DFT results

At the GLLB-SC level, Sr5Se4Te in Immm shows a theoretical band gap of 4.0 eV.

According to LAK, hexagonal CuAgAl₂O₄ in P6̄m2 (superlattice, 1/1 stacking) has a theoretical band gap of 1.4 eV.

According to optB88-vdW, monoclinic Ga₂AlAs₂P in Cm (remark: doubtful: it includes the strain energy of another functional's geometry) has a formation energy of -0.4 eV/atom.

At the SG4 level, monoclinic RbTlSb₂S₄ in C2 shows a hole mass (harmonic mean over directions) of 0.582 m_e.